DFT results

cubic WNb6Si (#200), on the lattice of V6WSi / DFT-PBEsol / density of states within about 0.2 eV of the Fermi level 0.538 states/eV per atom / shear modulus (Hill average) 151.1 GPa / Young's modulus (Hill average) 409.5 GPa / elastic constant C11 771.2 GPa / elastic constant C12 322.6 GPa / elastic constant C44 115.4 GPa
SrPd5Ga2 (Immm), +2.4% biaxial strain in the (100) plane / DFT-HSE06 / density of states within about 0.2 eV of the Fermi level 0.251 states/eV per atom / energy relative to the unstrained cell 9.722 meV/atom / mean in-plane stress, positive in tension 3.378 GPa
tetragonal Al2Co3Fe (#123), +0.5% uniaxial strain along [001] / PBEsol+SOC / density of states within about 0.2 eV of the Fermi level 0.413 states/eV per atom / largest spin moment on one atom 2.762 μB / largest orbital moment on one atom, in size 0.050 μB
tetragonal InCdCu2Ag2Sc2 (#115) / DFT-r2SCAN / density of states within about 0.2 eV of the Fermi level 0.489 states/eV per atom / shear modulus (Hill average) 34.77 GPa / Young's modulus (Hill average) 93.38 GPa / elastic constant C11 164.9 GPa / elastic constant C12 42.04 GPa / elastic constant C13 89.61 GPa
trigonal VZrMoS6 (#156) / rev-vdW-DF2 / density of states within about 0.2 eV of the Fermi level 0.362 states/eV per atom / spin polarisation near the Fermi level 26.40 % / largest spin moment on one atom 1.016 μB
tetragonal CuRuMg2 (#123), +3% biaxial strain in the (110) plane / r2SCAN-L / density of states within about 0.2 eV of the Fermi level 0.477 states/eV per atom / mean Fermi velocity 4.255 10⁵ m/s / energy relative to the unstrained cell 14.03 meV/atom / mean in-plane stress, positive in tension 5.142 GPa
cubic NbBaO3, +2% biaxial strain in the (110) plane, other dimensions held / DFT-PBEsol / density of states within about 0.2 eV of the Fermi level 0.257 states/eV per atom / energy relative to the unstrained cell 12.96 meV/atom / mean in-plane stress, positive in tension 7.762 GPa
monoclinic Al5IrTa2 (#12) / DFT-HSE06 / density of states within about 0.2 eV of the Fermi level 0.403 states/eV per atom